{"formula": "PdIn6Ga2O8", "sg": "Fm-3m", "xc": "DFT (r2SCAN)", "phonon free energy at 50 K [meV/atom]": 53, "phonon free energy at 100 K [meV/atom]": 50, "phonon free energy at 200 K [meV/atom]": 38, "phonon free energy at 298 K [meV/atom]": 17, "phonon free energy at 600 K [meV/atom]": -85, "phonon free energy at 1000 K [meV/atom]": -278}
{"formula": "Ba3SbBO3", "sg": "P6_3/mmc", "case": "300 K", "xc": "r2SCAN+rVV10", "κ_L ∥ a (within one 100 nm grain) [W/mK]": 1.6, "κ_L ∥ b (within one 100 nm grain) [W/mK]": 1.6, "intragrain lattice thermal conductivity along c for a grain size of 100 nm [W/mK]": 1.4}